Calculated properties

trigonal Sn$_{3}$SeTe$_{2}$ (space group No. 164), on the lattice of Ge3SeTe2 by DFT-r2SCAN -> average distance from each atom to its closest neighbor 2.903 Å, avg. NN distance at the Sn site (6 neighbors) 2.927 Å